Formula & Case & Functional & Remark & Ground-state intrinsic atomic orbital charge q_IAO of Si [e] \\
\hline
(001)Si/SiO2 structure (model no. 4) & Si atom (bonded to 3 Si at 2.39 to 2.44 Å; 0.0 Å from the defect's centre; 0.5 Å into the Si from the interface) at a Si dangling bond (backed by three Si, a model of the Pb1 centre) (charge -1; 0.5 Å into the Si from the interface) in a stack & DFT-HSE06 & one small model of the interface & -0.37 \\